{"formula": "gas-phase dissociation SnMe3(CH2tBu)⁺ → SnMe2(CH2tBu)⁺ + CH3", "xc": "ωB97M-V//ωB97X-D3(BJ)", "remark": "not checked against measurements", "dissociation energy at 0 K [eV]": 0.90}
{"formula": "Al(CH3CH(CH2)CH3)Cp adsorbed on Al/Co-terminated CoAl(110)", "xc": "optB88-vdW//rev-vdW-DF2", "remark": "the same calculation in rev-vdW-DF2 missed its lab check; the program warned about an electronic state", "formation energy (against Al(s), CH4(g) and H2(g)) [eV]": 5.39}
{"formula": "a-SiO2 after densification", "case": "one N2 molecule, lowest-energy solute site in one amorphous cell, centred 2.56 Å from the nearest atom of the solute-free host, minimum solute–host separation r(N–O) = 2.74 Å", "xc": "r2SCAN+rVV10", "remark": "not checked against measurements; the glass is a bond-switching model", "solution energy (from the free gas, negative if bound) [eV]": -0.02, "zero-point correction to the solution energy [eV]": 0.05}
{"formula": "Ti(CH3C(CH2)CH3)F3 on Al-terminated Al3Ti(110)", "xc": "rev-vdW-DF2", "shortest bond from adsorbate Ti to surface Ti [Å]": 2.65, "shortest bond from adsorbate Ti to surface Al [Å]": 2.73, "shortest bond from adsorbate C to surface Al [Å]": 2.11, "shortest bond from adsorbate F to surface Al [Å]": 1.85, "Ti-C bond length within the adsorbate [Å]": 2.37, "longest C-C bond length within the adsorbate [Å]": 1.55}
{"formula": "surface reaction NH(ads) → H(ads) + N(ads) on Ru(10-15)", "xc": "optB88-vdW//rev-vdW-DF2", "remark": "not checked against measurements", "reaction energy (each species adsorbed separately) [eV]": -0.27}
{"formula": "a shorted capacitor of wurtzite Al0.75Sc0.25N (0001) between Zr-ended ZrN(111) electrodes", "case": "8 cation planes thick, ordered alloy with zigzag chains of the rarer cation, rock-salt ZrN strained to fit the film, abrupt single-domain model, planes counted from the interface that the polarization points away from", "xc": "r2SCAN+rVV10", "remark": "not checked against measurements", "density of states at the Fermi level in cation plane 7 [per eV per cation]": 0.0054, "density of states at the Fermi level in cation plane 8 [per eV per cation]": 0.030}
{"formula": "Al", "sg": "Fm-3m, #225", "case": "randomly placed interstitial N atoms, concentration of 2.9 per 100 host sites", "xc": "r2SCAN on PBEsol geometries", "rough share of the projected density of states at the Fermi level (on Al) [%]": 96, "rough share of the projected density of states at the Fermi level (on N) [%]": 4}
{"formula": "CN* on Ir(111) at a CN precoverage of 6.8 nm⁻²", "case": "1.03 nm² surface supercell", "xc": "rev-vdW-DF2", "remark": "this method missed its lab check on clean surfaces; the layer rearranges into a higher form than its reference, and a lower one may exist", "formation energy (against CH4(g), NH3(g) and H2(g)) [eV]": 3.28, "change in adsorption energy from the clean surface (positive if weaker) [eV]": 0.88}
{"formula": "amorphous Al2O3 with 7.2 OH per nm², carrying the product of O-H* + WCl5 → O-WCl4* + HCl", "case": "H2 adsorbed, 1.11 nm² cell", "xc": "r2SCAN+rVV10", "remark": "one patch of a glass that a learned potential made; the precursor's own reaction is doubtful; the slab has a lower form", "change in the cell's dipole moment on adsorption (positive if its positive end points outward) [e Å]": 0.07, "zero-point correction to the adsorption energy [eV]": 0.10, "harmonic entropy of adsorption (250 °C, 1 bar) [J/(mol K)]": -99}
{"formula": "NiSi(010) (Pnma, b < a and b < c) with 21.3 H atoms per nm² adsorbed on the clean surface", "case": "surface unit cell of 1.13 nm²", "xc": "r2SCAN+rVV10", "remark": "a rebuilt layer, which a real surface needn't reach; the starting surface has a lower form", "mean Bader charge (added H bonded to 1 Si) [e]": -0.67, "mean H-Si bond length (added H bonded to 1 Si) [Å]": 1.485}
{"formula": "gas-phase reaction VO(OtBu)3 → VO(OtBu)2 + OtBu", "xc": "PBE0-D3(BJ)", "remark": "not checked against measurements", "bond dissociation enthalpy at 298 K [kJ/mol]": 351.8, "reaction entropy at 298 K and 1 bar [J/(mol K)]": 240}
{"formula": "Cl transfer from ScCp2Cl* to AlCl2* to form ScCp2* and AlCl3* on Al/Sc-terminated Al3Sc(111)", "xc": "optB88-vdW//rev-vdW-DF2", "remark": "this method puts whole depositions too far uphill", "reaction energy (each species adsorbed separately) [eV]": 0.32}
{"formula": "rhombohedral LaAlO3", "case": "oxygen–aluminum divacancy, q = -1", "xc": "r2SCAN meta-GGA", "remark": "such values missed their lab check, which had only other elements", "initial-state La 3d binding-energy shift from the perfect crystal (one atom 2.8 Å from the defect's centre, the lower in value of 2 sorts there) [eV]": -0.19, "initial-state La 3d binding-energy shift from the perfect crystal (one atom 2.8 Å from the defect's centre, the higher in value of 2 sorts there) [eV]": -0.06, "initial-state La 3d binding-energy shift from the perfect crystal (one atom 2.9 Å from the defect's centre, the lower in value of 2 sorts there) [eV]": -0.33, "initial-state La 3d binding-energy shift from the perfect crystal (one atom 2.9 Å from the defect's centre, the higher in value of 2 sorts there) [eV]": -0.23, "initial-state Al 2p binding-energy shift from the perfect crystal (one atom 3.0 Å from the defect's centre) [eV]": 0.15, "initial-state La 3d binding-energy shift from the perfect crystal (mean over 2 atoms 3.7 Å from the defect's centre) [eV]": -0.10}
{"formula": "gas-phase ion-pair formation e⁻ + Si(vinyl) → Si⁻ + C2H3⁺ + e⁻", "xc": "B2GP-PLYP-D3(BJ)//ωB97X-D3(BJ)", "remark": "not checked against measurements", "thermochemical threshold energy at 0 K [eV]": 10.73}
{"formula": "zinc blende InP", "sg": "F-43m, #216", "case": "vacant indium site, M_tot = 1 μ_B at q = 0, M_tot = 2 μ_B at q = -1, metastable state at q = 0", "xc": "r2SCAN meta-GGA", "remark": "the same atoms are lower as another defect; may be a broken-symmetry spin state; the spin is unsure; from an extrapolated curve; such barriers missed their lab check, and real ones can be far lower", "Marcus capture barrier (electron capture at charge 0) [eV]": 0.99, "classical capture barrier from the configuration-coordinate curves (hole capture at charge -1) [eV]": 0.00, "Marcus capture barrier (hole capture at charge -1) [eV]": 0.00}
{"formula": "(10-14) MgCl2 surface", "case": "reaction Mg* + 2 Cl* + 2 CH3OH(g) → Mg vacancy + Mg(OCH3)2(g) + 2 HCl(g) at a top Mg atom (originally bonded to 5 Cl), surface unit cell of 1.56 nm²", "xc": "r2SCAN+rVV10", "remark": "this method missed its lab check on which materials etch", "overall reaction energy per atom removed [eV]": 5.15}